According to r²SCAN+rVV10 with PBEsol's Born charges and ε∞, a superlattice of alternating (001) layers of perovskite SrTiO3 and BaZrO3 (3 and 1 cation planes in turn, stress-free, space group Pc, pseudocubic axes a ≤ b, single domain at 0 K and fixed strain) (remark: this method missed its lab check; the cell is polar, so this may be a frozen ferroelectric's response; omits the quantum motion that keeps real SrTiO3 non-polar) has a cross-plane relative permittivity εr between applied fields of ±1 MV/cm of 80.3, a polarization induced by 1 MV/cm (normal to the layers, in the stiffer sense) of 6.48 μC/cm², an energy density stored at 1 MV/cm (normal to the layers, in the stiffer sense) of 3.12 J/cm³, a polarization induced by 1 MV/cm (normal to the layers, in the softer sense) of 7.57 μC/cm² and an energy density stored at 1 MV/cm (normal to the layers, in the softer sense) of 3.81 J/cm³.
According to PBEsol ΔSCF on r²SCAN+rVV10 geometries, a Xe atom (no bond to the surface) of reacted XeF2 (split into Xe (with no bond to the surface), HF (with H from the slab, with no bond to the surface) and F (on Si)) on fully H-covered 4H-SiC(0001) (one adatom on each surface Si site) (surface concentration Γ = 1.02 nm⁻²) (remark: its lab check passed, but had no case like this; other products may be lower) has a Xe 3d5/2 binding energy (referenced to the vacuum level of the adsorbate-free surface, calibrated to one measured line) of 675.12 eV.
At the DD-PBE0 on HSE06 geometries level, the (F_O–Va_O) defect complex in baddeleyite-type HfO2 (charge -2, spin 1/2, on the O site with 4 Hf at a mean 2.20 Å and the O site with 3 Hf at a mean 2.08 Å, about C1 symmetry, nucleus: Hf with 6 O at 2.06 to 2.27 Å, 3.3 Å from the atom with the most spin) (remark: hardly checked against measurements for such a metal; the orbital term is left out, and may be large; the isotropic part lacks core polarization) shows an isotropic hyperfine coupling constant of ¹⁷⁷Hf of -18.5 MHz and a ¹⁷⁷Hf anisotropic hyperfine parameter b (A∥ = a + 2b) of -3.01 MHz.
According to r2SCAN, HfO2 on (001)-oriented germanium (interface 1, the upper (001) face of Ge against HfO2) (remark: one small model of the interface; the same calculation in HSE06 missed its lab check) has a height of the Ge valence band maximum above that of amorphous HfO2 of 1.35 eV and a conduction band offset, EC(a-HfO2) − EC(Ge) of 2.83 eV.
At the PBEsol + Kubo-Greenwood level, Al lattice sites left vacant at random in Al3Nb [No. 139] (D0₂₂ structure, 3.1 defects per 100 lattice sites, i.e. 4% of the Al sublattice, static lattice, directionally averaged) (remark: not checked against measurements; unreliable and perhaps mostly an artifact, as the method gives even the perfect crystal a sizable resistivity; the host has few or slow carriers, so it may be off severalfold) shows a residual electrical resistivity of 153 uOhm cm and a specific residual resistivity of the defects ρ0/c of 49 μΩ cm per % of sites.
At the PBEsol on HSE06 geometries level, O on N's site in β-Si3N4 [P63/m] (charge -2, spin 1/2, on the N site with 3 Si at a mean 1.74 Å, about C1 symmetry, nucleus: Si with 1 O at 1.68 Å and 3 N at 1.79 to 1.83 Å, 2.92 Å from the atom with the most spin) (remark: this charge is never the stable one; the isotropic part lacks core polarization) shows an isotropic hyperfine interaction with the ²⁹Si nucleus of -300 MHz and an anisotropic ²⁹Si hyperfine constant b (A∥ = a + 2b) of -16.0 MHz.
At the rev-vdW-DF2 level, O at a subsurface interstitial site of the Al/Co-terminated CoAl(110) surface (least strongly bound atom of the O adlayer (10.3 nm⁻², 7 per cell), lowest-energy site at a depth of up to 2.15 Å, other adatoms remaining on the surface) (remark: metastable, as a structure with another adatom moved lies lower) shows a lowest of the three O normal-mode frequencies in a rigid host of 385 cm-1, an O vibrational frequency (second highest of three modes, frozen lattice) of 434 cm-1 and an O vib. freq. (fixed host, max. of 3 modes) of 652 cm-1.
At the transition-state theory on HSE06-D3(BJ)//r²SCAN+rVV10 level, tetrakis(dimethylamido)hafnium adsorbed on a full inhibitor layer of trimethoxy(propyl)silane (bound by Si(nPr)(OMe)3 + H* → SiC5H13O2* + CH4O; 2.0 per nm²) on model native oxide of W: a-WO3, 4.1 OH nm⁻² (at a gas pressure of 10 Pa, in a 1.46 nm² simulation cell) (remark: not checked against measurements; its electronic state is in doubt; may be too low, as electrons probably enter the slab's coarsely sampled conduction band; one patch of a glass that a learned potential made; the adsorbed precursor has a lower state, perhaps behind a barrier; with estimated vibrations) shows a log10 of the equilibrium site occupancy (fraction of sites) by the intact molecule at 250 °C, neglecting reactions of -15.6.
At the HSE06 level, non-crystalline In-Ga-Zn oxide with In, Ga and Zn in a 5:1:3 molar ratio (remark: a learned potential made the glass) shows an atomic contribution of In to the conduction-band edge state of 32 %, an atomic contribution of Ga to the conduction-band edge state of 4 %, an atomic contribution of Zn to the conduction-band edge state of 13 % and an atomic contribution of O to the conduction-band edge state of 51 %.
At the ωB97M-V//r²SCAN+rVV10 level, the reaction O-H* + InMe3 → O-InMe2* + CH4 (InMe3 = trimethylindium) on amorphous Al2O3 with 7.2 OH per nm² (1.11 nm² cell) (remark: r2SCAN+rVV10 missed its lab check on barriers; one patch of a glass that a learned potential made; the slab has a lower form) shows a saddle-point energy relative to the isolated reactants of -0.77 eV.
At the rev-vdW-DF2 level, the band of the antisymmetric deformation of GeH3 bonded to Ge (2 modes per cell) at the reacting site after the step GeH4(g) + Cl* → GeH3* + HCl(g) (at a surface Ge atom next to Si) on Cl-covered Si(001)-2×1 (2.4 nm² cell) (remark: not checked against measurements; the product may have lower forms) shows an infrared intensity per cell for polarization perpendicular to the surface of 0.3 km/mol.
According to LC-ωPBE-D3(BJ)/SMD//B3LYP-D4, the aqueous-phase reaction between H2O and GeHF(SiH3)2 forming H2 and GeF(OH)(SiH3)2 (undissociated solutes at 1 mol L⁻¹ in pure water, no explicit solvent molecules) (remark: checked against only a few measurements) has a ΔrG(25 °C) of -10.0 kJ mol⁻¹.
According to scalar-relativistic LDA, a single gas-phase pair of neutral B and Br atoms (lowest-energy state found, with respect to the isolated atoms) (remark: not checked against measurements) has an interaction energy at a separation of 0.4 Å of 751.6 eV, an interaction energy at a separation of 0.45 Å of 542.0 eV, an interaction energy at a separation of 0.5 Å of 398.5 eV, an interaction energy at a separation of 0.6 Å of 229.0 eV, an interaction energy at a separation of 0.7 Å of 140.9 eV and an interaction energy at a separation of 0.8 Å of 89.13 eV.
At the rev-vdW-DF2 level, the reaction step NiCl2* + Al(N(CH3)2)2* → NiCl* + Al(N(CH3)2)2Cl* on NiAl(110) with both Al and Ni in the terminating layer shows a transition-state Ni–Cl bond length for the bond being broken of 2.54 angstrom, a length of the forming Al-Cl bond in the transition state of 2.92 angstrom, a magnitude of the TS imaginary frequency with the slab atoms held fixed of 65 cm-1, a net Bader charge on the adsorbate in the activated complex of -1.09 e and a ZPE correction to the forward barrier of 0.02 eV.
At the HSE06 ΔSCF level, a Si atom (bonded to 3 Si at 2.31 to 2.38 Å; 0.0 Å from the defect's centre; 0.7 Å into the Si from the interface) at a Si dangling bond (backed by three Si, a centre of the Pb family) (charge -1; 0.7 Å into the Si from the interface) in a stack of SiO2 on Si(001) (model 3) (remark: atoms' shifts narrowly missed their lab check; one small model of the interface; the frozen core made Si's shifts 12% too large in test molecules) shows a Si 2p binding energy minus its mean over interior atoms of the silicon without the defect of -1.56 eV.
At the LDA level, Ga/Ta co-substituted Pca2₁ ZrO2 (Ga on 12.5% of cation sites, Ta on 12.5% of cation sites) (zero external stress, random alloy modelled by one Zr24Ga4Ta4O64 SQS) (remark: linear only in small fields) shows an average low-frequency dielectric constant at constant strain of 27.0, a long-axis (a) static dielectric constant, strain-clamped of 21.0, a b-axis static k value at fixed strain of 29.1 and a low-frequency dielectric constant along [001], the polar axis, at constant strain of 30.9.
According to HSE06 on r²SCAN+rVV10 geometries, polar orthorhombic (Pca21) Hf0.5Zr0.5O2 with Al on 6.25% of the cation sites and compensating vacancies on 1.56% of the O sites ((001) film at -3% biaxial strain, one quasi-random Hf15Zr15Al2O63 cell, uniform polarization reversal through the tetragonal structure) (remark: not checked against measurements) has a barrier height for polarization switching of 69.0 meV per formula unit.
According to r2SCAN, a Ga atom (bonded to 4 O; 3.81 Å from the defect) at interstitial H (charge +1; as a hydroxyl; nearest metals Ga at 2.4 Å, Ga at 2.7 Å, Zn at 2.7 Å, Ga at 2.8 Å and Ga at 3.2 Å) in amorphous InGaZnO4 (remark: such values missed their lab check; a learned potential made the glass; includes a lasting rearrangement of the glass) has a nuclear quadrupole coupling constant C_Q of ⁷¹Ga of 12.2 MHz and an asymmetry parameter of the nuclear quadrupole interaction of 0.34.
At the RPBE//rev-vdW-DF2 level, the elementary step HCOO* + * → CO2* + H* on Mo(110) shows a forward barrier Ea,fwd, referenced to the adsorbed reactant of 0.57 eV.
At the CCSD(T)//ωB97X-D3(BJ) level, gaseous BH3(PH3) (name: trihydrido(phosphine)boron) (remark: not checked against measurements; the ion is at best metastable) shows a vertical detachment energy of the anion (weakly bound fragments) of 2.49 eV.
At the r²SCAN+rVV10//rev-vdW-DF2 level, CCH2CH2CCCHCHC adsorbed on the Ir (111) facet (remark: the same calculation in rev-vdW-DF2 missed its lab check) shows a ΔE_form (ref. CH4(g) and H2(g)) of 7.51 eV.
At the harmonic transition-state theory on optB88-vdW//rev-vdW-DF2 level, the reaction TiF* → Ti* + F* on Si-terminated C54-TiSi2(111) (remark: the same calculation in rev-vdW-DF2 missed its lab check on barriers) shows a log10(kf/s⁻¹) at 200 °C of 1.4, a log10(kf/s⁻¹) at 300 °C of 3.3, a log10(kf/s⁻¹) at 400 °C of 4.6 and a log10 of the reverse reaction rate per site in s⁻¹ at unit coverages and 300 °C of 12.4.
According to PBE0-D3(BJ)//ωB97X-D3(BJ), the gas-phase dissociative ionization e⁻ + IrCp(cod) → Ir(cod) + Cp⁺ + 2 e⁻ (cod: 1,5-cyclooctadiene) (remark: not checked against measurements) has a thermochemical threshold at 0 K of 13.17 eV.
At the harmonic transition-state theory on r²SCAN+rVV10//rev-vdW-DF2 level, the loss of one H atom from adsorbed CHCHC to the Rh(111) surface, leaving CCHC* and H*, at a CH3C precoverage of 4.0 per nm² (in-plane cell area 1.01 nm²) (remark: the same calculation in rev-vdW-DF2 missed its lab check on clean surfaces' barriers; the slab's lower magnetic state isn't used) shows a log10(kf/s⁻¹) at 200 °C of 7.1, a log10(kf/s⁻¹) at 300 °C of 8.2, a log10(kf/s⁻¹) at 400 °C of 8.9 and a log10 of the reverse reaction rate per site in s⁻¹ at unit coverages and 300 °C of 7.3.